## Si-doped monoclinic ZrO2 (P21/c) with 3.12% of cation sites doped and uncompensated O vacancies on 3.12% of O sites, cell and ions relaxed to zero stress, single Zr31SiO62 SQS cell
HSE06 results
remark: not checked against measurements
mean static dielectric constant at fixed strain: 19.6
mean electronic dielectric constant: 4.82
lowest principal static dielectric constant at constant strain: 16.7
middle principal static relative permittivity at fixed strain: 19.4
largest principal low-frequency dielectric constant, clamped (fixed strain): 22.6

## gaseous AlH2(OSiMe3), name: dihydrido(trimethylsiloxo)aluminium
ωB97M-V without VV10//ωB97X-D3(BJ) results
dipole moment μ: 0.56 D

## neutral Ga atom interacting with a neutral Mo atom in vacuum, lowest-energy electronic solution found, vs. two non-interacting atoms
scalar-relativistic ωB97M-V results
remark: not checked against measurements
interaction energy ΔE_int at 2.2 Å: -0.215 eV
interaction energy ΔE_int at 2.4 Å: -0.847 eV

## Mg in place of one Si atom 2.5 Å below the Si-terminated tetragonal MoSi2(112) surface
BEEF-vdW on rescaled rev-vdW-DF2 geometries results
remark: the same calculation in rev-vdW-DF2 missed its lab check on pure metals
formation energy of substitutional Mg on the Si site (referenced to the elemental solids): 1.45 eV
segregation energy relative to the equivalent site 4.4 Å below the surface (negative if this site is favored): -0.03 eV

## the reaction Co(Me-amd)2(g) + Si2H6(g) → CoSi2(s) + 2 CH3NC(CH3)NCH2(g) + 4 H2(g), Me-amd: N,N'-dimethylacetamidinate
RPBE//rev-vdW-DF2 results
remark: this method missed its lab check, putting depositions too far uphill
ZPE-uncorrected reaction energy (electronic energies only): -0.05 eV
reaction free energy at 200 °C with each gas at 1 bar: -2.59 eV
reaction free energy at 300 °C with each gas at 1 bar: -3.02 eV
reaction free energy at 400 °C with each gas at 1 bar: -3.47 eV

## pristine GaAs (110) facet, surface As atom (bonded to 3 Ga, and to Hf of the adsorbate; 0.2 Å below the adsorbate-free surface's top heavy atom; one of 2 alike) beside intact adsorbed HfCl4, areal coverage of 0.74 per square nanometer
PBEsol ΔSCF on r2SCAN+rVV10 geometries results
remark: its lab check passed, but had no case like this; its calibration, in a metal, may not carry over
As 3d5/2 core-electron binding energy (CEBE) from the adsorbate-free substrate's vacuum level on a scale anchored to one measured line: 45.66 eV

## monoclinic HfO2 (P21/c), Mg on Hf's site next to Si on Hf's site, charge -2, C1 symmetry, local vibrational mode: the highest of 2, mainly a stretch of O-Si
r2SCAN results
remark: its lab check passed, but had no case like this
harmonic vibrational wavenumber: 910 cm⁻¹
harmonic vibrational frequency with silicon-30 substituted for the defect's silicon-28 atom: 899 cm⁻¹
harmonic frequency ω with an O atom 1.64 Å away from the defect's Si labeled as ¹⁸O instead of ¹⁶O: 891 cm⁻¹

## hydroxylated monoclinic ZrO2(-111), with 4.5 bridging OH per nm², reaction O-H* + Ru(EtCp)2 → O-Ru(EtCp)* + EtCpH (Ru(EtCp)2 = bis(ethylcyclopentadienyl)ruthenium) at a full inhibitor layer of butanal (bound by butanal + H* → C4H9O*; 3.0 per nm²), less one molecule per cell,, 1.33 nm² cell, gas at 10 Pa
transition-state theory on ωB97M-V//r2SCAN+rVV10 results
remark: not checked against measurements; an unconfirmed saddle; the separated products may be too high; with estimated vibrations
common logarithm of the net per-site reaction rate in s⁻¹ at 150 °C, competition from other reactions ignored: -20.5
common logarithm of the net per-site reaction rate in s⁻¹ at 250 °C, competition from other reactions ignored: -16.5
common logarithm of the net per-site reaction rate in s⁻¹ at 350 °C, competition from other reactions ignored: -14.1

## gaseous Rh(hfac)(CO)⁺, doublet, cation of: carbonyl(hexafluoroacetylacetonato)rhodium
ωB97X-D3(BJ) results
center-to-ligand d_min(Rh–O): 1.941 Å
longest Rh–O distance from the central atom to a ligand: 1.952 Å
Rh–C distance (center to ligand): 2.003 Å
min ∠C-Rh-O: 88 degrees
max. bond angle C-Rh-O: 178 degrees
θ(O–Rh–O): 94 degrees

## gaseous SF4Cl, name: chlorotetrafluorosulfur
r2SCAN-D4//ωB97X-D3(BJ) results
remark: not checked against measurements
vertical ionization energy: 10.87 eV
vertical EA: 2.81 eV
vertical detachment energy (VDE) of the anion: 4.74 eV

## adsorbate-free TiN(100), ordered monolayer of the phosphonic acid C4H11O3P (R-PO(OH)2 → RPO3* + H2, R = butyl)
BEEF-vdW on rev-vdW-DF2 geometries results
remark: this kind of calculation missed its lab check
energetically most favorable coverage on a per-molecule basis (out of 3.2, 3.74 and 4.48): 3.20 molecules/nm²

## rhombohedral GeTe (germanium(II) telluride) (R3m, rhombohedral), (11-20) slab, polar rhombohedral structure, 16.8 Å slab, with a stepped cut in a cell of 6.08 × 8.81 Å at 94°, for the Ge atom 2.03 Å below the outermost atom
r2SCAN results
Bader charge: 0.44 e
d_min(Ge-Te): 2.747 Å

## ζ-niobia, Ti interstitial defect (Ti_i)
r2SCAN results
remark: this charge state isn't settled
net atomic charge of Ti from Bader analysis, defect charge state +2: 2.16 e

## first transition state in the aqueous oxidation of the Ga-P bond of GaCl2(H2O)-PH2 (a cluster model of GaP) by H2O2, 3 further explicit waters, etchant at 1 mol/L, multistep oxidation; at this point: P-O forms, O-O breaks and H transfer
B3LYP-D4/C-PCM results
gallium–phosphorus separation along the bond to the leaving group: 2.338 Å
imaginary frequency (absolute value): 562 cm⁻¹

## polar Pca2₁ phase of Hf0.5Zr0.5O2 with 6.25 cat.% La and F on 3.12% of anion sites, cell and ions relaxed to zero stress, single Hf15Zr15La2O62F2 SQS cell
LDA results
remark: not checked against measurements
unit-cell dimension a: 5.231 Å
b: 5.040 Å
lattice constant c: 5.061 Å

## reaction YOBr(g) + e⁻ → YBr⁻(g) + O(g)
B2GP-PLYP-D3(BJ)//ωB97X-D3(BJ) results
remark: not checked against measurements
0 K thermochemical limit for the reaction: 6.11 eV

## oxygen vacancy near the interface between nitrided SiO2 and the polar faces of 4H-SiC, nitrided SiO2/4H-SiC(000-1) interface 2 (C face), 1.5 Å into the a-SiO2, site coordinated by 2 Si
HISS results
remark: one site in one model; the same calculation in HSE06 missed its lab check
defect level (+2/0) above EV of 4H-SiC: 0.88 eV

## SiCl3CH3 adsorbed on Co/Si-terminated CoSi(100)
rev-vdW-DF2 results
remark: an adsorbed state has a lower form, perhaps behind a barrier
smallest bond length between Cl of the adsorbate and Co of the surface: 2.40 Å
C–H bond length in the adsorbate: 1.10 Å
C–Si bond length in the adsorbate: 1.84 Å
maximum Si–Cl bond distance in the adsorbate: 2.10 Å

## breakdown of surface-bound Al(CH3)2Cl to adsorbed Al(CH3)Cl and CH3 fragments on Al-terminated θ-CuAl2(001) already covered by 2.2 × 10¹⁴ acac ligands/cm², 1.83 nm² cell, acac: acetylacetonate
optB88-vdW//rev-vdW-DF2 results
remark: the same calculation in rev-vdW-DF2 missed its lab check on clean surfaces' barriers; the layer has a lower arrangement that the search missed; the surface itself rearranges; any barrier to entering the layer is left out
transition-state level on the energy profile, with the gas-phase reactant as zero: -0.87 eV

## densified non-crystalline SiO2, reaction Si-O + H2O → Si-OH + H-O of one molecule with one Si-O bond, at one typical 1.61 Å bond of the attacked SiO4 unit, leaving O shared by 2 Si with a bond angle of 143°, transition-state values
r2SCAN+rVV10 results
remark: the glass is a bond-switching model
Bader charge on the attacked Si atom: 3.27 e
QTAIM charge of the leaving O atom: -1.52 e
q_Bader(O of the molecule): -1.39 e
transferred-H Bader charge: 0.65 e

## bare β-Si3N4(0001), etch step COF2(g) → COF (on 1 N and 1 Si) + F (on 1 Si) (COF2 breaking its C-F bond), 1.50 nm² cell
rev-vdW-DF2//r2SCAN+rVV10 results
remark: not checked against measurements; the surface is metastable, as it has a lower form
relative energy of the product (separated reactants = 0): -5.76 eV

## zinc-blende SiGe, pair made of a H interstitial defect and B replacing Ge (H_i–B_Ge), an ordered alloy, charge -1, spin 1/2, about C3v symmetry, nucleus: Si with 4 Ge at 2.40 to 2.41 Å, 6.79 Å from the atom with the most spin, mean of 3 alike
HSE06 results
remark: this charge is never the stable one; probably depends on the cell's size
spin-up minus spin-down electron count in the atom's Voronoi cell: 0.001 electrons
net s-electron spin within the atom's projector augmented-wave sphere: 0.001 electrons

## interstitial fluorine in amorphous indium gallium zinc oxide (In:Ga:Zn = 1:1:4), site where it relaxes to a fluoride ion in charge state -1, d(F–Zn) = 2.06, 2.48 Å, d(F–In) = 2.16 Å, EF = E_CBM, μ_F = ½E(F2)
HSE06 (relaxed in HSE06) results
remark: a learned potential made the glass; not checked against measurements; one site in one model
formation energy at charge -1: -3.43 eV

## amorphous In-Ga-Zn oxide (In:Ga:Zn = 2:2:1), Ga atom (bonded to 5 O; 3.98 Å from the defect) at interstitial H (charge +1; as a hydroxyl; nearest metals Zn at 2.5 Å, Zn at 2.6 Å, Ga at 2.7 Å, In at 2.7 Å and In at 2.9 Å)
r2SCAN results
remark: such values missed their lab check; a learned potential made the glass
⁷¹Ga NMR quadrupolar coupling parameter C_Q: -16.9 MHz
electric-field-gradient (EFG) asymmetry η: 0.71